DFT results

| formula | space group | functional | result |
|---|---|---|---|
| CrBiS2 | No. 166 | r2SCAN | mean Bi Bader volume 31.0 Å^3; mean Cr Bader volume 9.5 Å^3; mean S Bader volume 23.6 Å^3 |
| CaZrIr4Si4 | P4/mmm | r2SCAN | Im ε_inter at ħω = 3 eV 12; Im ε_inter at ħω = 5 eV 9.3 |
| La5IrS4 | I4/m | r²SCAN+rVV10 | shear modulus G 33.7 GPa; elastic modulus (E) 88.3 GPa; Poisson ratio 0.31; ρ 6.52 g cm⁻³; hydrostatic bulk modulus 76.4 GPa; universal anisotropy 0.36 |
| FePtAu2 | P4mm | r2SCAN | spectral width of the indefinite-permittivity range 0.00 eV; mean interband ε″ (800–2500 nm) 35 |